Calculated properties

| Crystal | Space group | Case | Functional | Remark | Relaxation energy in charge state +2, from the equilibrium geometry of charge state +1 [eV] | Huang–Rhys factor in charge state +2, starting from the geometry of charge state +1 | Effective phonon energy at charge +2, +2/+1 configuration coordinate [meV] | Relaxation energy in charge state +1, from the equilibrium geometry of charge state +2 [eV] | Huang–Rhys factor in charge state +1, starting from the geometry of charge state +2 | Effective phonon energy at charge +1, +2/+1 configuration coordinate [meV] |
|---|---|---|---|---|---|---|---|---|---|---|
| C (carbon) | Fd-3m | F_C center, net spin 1 μB at charge +2 and 0 μB at charge +1 | HISS | may be a broken-symmetry spin state; such values missed their lab check | 0.28 | 5.5 | 51 | 0.28 | 4.2 | 68 |